Task: estimate the r²SCAN+rVV10//rev-vdW-DF2 result for the dissociation of adsorbed W(CH₃)₆ into adsorbed W(CH₂)(CH₃)₅ and H on I-covered, Si-terminated tetragonal WSi₂(112) (4.8 I nm⁻²) (periodic surface cell of 1.24 square nanometres) (remark: the same calculation in rev-vdW-DF2 missed its lab check on clean surfaces' barriers; the surface itself rearranges; the layer rearranges into a higher form than its reference, and a lower one may exist; a lower path, on which other bonds change too, may exist; only an estimate, as no saddle converged; the clean surface's value is doubtful).
Answer: transition-state energy relative to that on the clean surface, both referenced to the gas phase 2.05 eV